Simulation summary

Mo2NPtW [P4/mmm] by r²SCAN -> mean atoms-in-molecules (AIM) charge on W 1.06 e, mean atoms-in-molecules (AIM) charge on Mo 0.95 e, mean atoms-in-molecules (AIM) charge on Pt -1.27 e, mean atoms-in-molecules (AIM) charge on N -1.70 e
KPdF5 [C2/c] by r²SCAN -> mean atoms-in-molecules (AIM) charge on K 0.92 e, mean atoms-in-molecules (AIM) charge on Pd 1.91 e, mean atoms-in-molecules (AIM) charge on F -0.57 e
Li2MnZr6Cl15 [I4/mmm] by r²SCAN -> mean atoms-in-molecules (AIM) charge on Li 0.92 e, mean atoms-in-molecules (AIM) charge on Mn -1.99 e, mean atoms-in-molecules (AIM) charge on Zr 1.85 e, mean atoms-in-molecules (AIM) charge on Cl -0.73 e
As3CoIr4La2 [P-4m2] by r²SCAN -> mean atoms-in-molecules (AIM) charge on La 1.61 e, mean atoms-in-molecules (AIM) charge on Co 0.35 e, mean atoms-in-molecules (AIM) charge on Ir -0.80 e, mean atoms-in-molecules (AIM) charge on As -0.12 e
Ce3NaO8Rb4 [R-3m] by r²SCAN+U -> mean atoms-in-molecules (AIM) charge on Rb 0.81 e, mean atoms-in-molecules (AIM) charge on Na 0.87 e, mean atoms-in-molecules (AIM) charge on Ce 2.23 e, mean atoms-in-molecules (AIM) charge on O -1.35 e
Ag4LaZn2 [I4/mmm] by r²SCAN -> mean atoms-in-molecules (AIM) charge on La 1.52 e, mean atoms-in-molecules (AIM) charge on Ag -0.46 e, mean atoms-in-molecules (AIM) charge on Zn 0.16 e
Al4Ir5Ti [P4/mmm] by r²SCAN -> mean atoms-in-molecules (AIM) charge on Ti 1.57 e, mean atoms-in-molecules (AIM) charge on Ir -2.14 e, mean atoms-in-molecules (AIM) charge on Al 2.28 e
CoGa2Rh [P4/mmm] by r²SCAN -> mean atoms-in-molecules (AIM) charge on Co -0.28 e, mean atoms-in-molecules (AIM) charge on Rh -0.70 e, mean atoms-in-molecules (AIM) charge on Ga 0.49 e
ordered Ge0.3125Si0.6875 [P1] by r²SCAN -> mean atoms-in-molecules (AIM) charge on Ge -0.26 e, mean atoms-in-molecules (AIM) charge on Si 0.12 e
B4O14Sr5Te [P4/mnc] by r²SCAN -> mean atoms-in-molecules (AIM) charge on Sr 1.66 e, mean atoms-in-molecules (AIM) charge on B 2.40 e, mean atoms-in-molecules (AIM) charge on Te 3.41 e, mean atoms-in-molecules (AIM) charge on O -1.52 e
Y2Ni16Zn [R3m] by r²SCAN -> mean atoms-in-molecules (AIM) charge on Y 1.76 e, mean atoms-in-molecules (AIM) charge on Ni -0.24 e, mean atoms-in-molecules (AIM) charge on Zn 0.30 e
Cs3RuF6 [C2/m] by r²SCAN -> mean atoms-in-molecules (AIM) charge on Cs 0.92 e, mean atoms-in-molecules (AIM) charge on Ru 1.78 e, mean atoms-in-molecules (AIM) charge on F -0.76 e
ordered Cu3Ge0.25Si0.75 [P4/mmm] by r²SCAN -> mean atoms-in-molecules (AIM) charge on Cu 0.01 e, mean atoms-in-molecules (AIM) charge on Ge -0.12 e, mean atoms-in-molecules (AIM) charge on Si 0.02 e
Bi2CaO4 [Pnma] by r²SCAN -> mean atoms-in-molecules (AIM) charge on Ca 1.60 e, mean atoms-in-molecules (AIM) charge on Bi 1.83 e, mean atoms-in-molecules (AIM) charge on O -1.32 e
Ba3GdInS6 [R-3c] by r²SCAN+rVV10 -> mean atoms-in-molecules (AIM) charge on Ba 1.49 e, mean atoms-in-molecules (AIM) charge on Gd 1.90 e, mean atoms-in-molecules (AIM) charge on In 1.39 e, mean atoms-in-molecules (AIM) charge on S -1.30 e
CGeSc2Y [P4/mmm] by r²SCAN -> mean atoms-in-molecules (AIM) charge on Y 1.61 e, mean atoms-in-molecules (AIM) charge on Sc 1.52 e, mean atoms-in-molecules (AIM) charge on Ge -2.25 e, mean atoms-in-molecules (AIM) charge on C -2.39 e
PtYZn [P-62m] by r²SCAN -> mean atoms-in-molecules (AIM) charge on Y 1.75 e, mean atoms-in-molecules (AIM) charge on Pt -1.79 e, mean atoms-in-molecules (AIM) charge on Zn 0.04 e
GaNZr2 [P6_3/mmc] by r²SCAN -> mean atoms-in-molecules (AIM) charge on Zr 1.55 e, mean atoms-in-molecules (AIM) charge on Ga -1.14 e, mean atoms-in-molecules (AIM) charge on N -1.97 e
CaGeSr [P-62m] by r²SCAN -> mean atoms-in-molecules (AIM) charge on Sr 1.29 e, mean atoms-in-molecules (AIM) charge on Ca 1.28 e, mean atoms-in-molecules (AIM) charge on Ge -2.57 e
AgLa2Pt4Zn3 [P-4m2] by r²SCAN -> mean atoms-in-molecules (AIM) charge on La 1.68 e, mean atoms-in-molecules (AIM) charge on Pt -1.05 e, mean atoms-in-molecules (AIM) charge on Ag -0.11 e, mean atoms-in-molecules (AIM) charge on Zn 0.32 e
spinel Cr2HgSe4 by r²SCAN -> mean atoms-in-molecules (AIM) charge on Hg 0.45 e, mean atoms-in-molecules (AIM) charge on Cr 1.28 e, mean atoms-in-molecules (AIM) charge on Se -0.75 e
O9P3Sn [P-6c2] by r²SCAN -> mean atoms-in-molecules (AIM) charge on Sn 2.24 e, mean atoms-in-molecules (AIM) charge on P 3.87 e, mean atoms-in-molecules (AIM) charge on O -1.54 e
GdO4V [I4_1/amd] by r²SCAN -> mean atoms-in-molecules (AIM) charge on Gd 2.25 e, mean atoms-in-molecules (AIM) charge on V 2.27 e, mean atoms-in-molecules (AIM) charge on O -1.13 e
antifluorite Rb2Te [Fm-3m] by r²SCAN+rVV10 -> mean atoms-in-molecules (AIM) charge on Rb 0.76 e, mean atoms-in-molecules (AIM) charge on Te -1.52 e